With r²SCAN, we obtain for Au1 Ni1 Sr4 (C2/c) a product of resistivity and electron mean free path along the least favourable axis of 41.2 ×10⁻¹⁶ Ω m².
With r²SCAN, we obtain for Ca1 In2 La2 (P4/mbm) a product of resistivity and electron mean free path along the least favourable axis of 66.1 ×10⁻¹⁶ Ω m² and a transport spin polarization of 10 %.
With r²SCAN, we obtain for LuNi4B (P6/mmm) a product of resistivity and electron mean free path along the least favourable axis of 23.0 ×10⁻¹⁶ Ω m².
With r²SCAN, we obtain for Hf5Ru6Al (Immm) a product of resistivity and electron mean free path along the least favourable axis of 27.0 ×10⁻¹⁶ Ω m².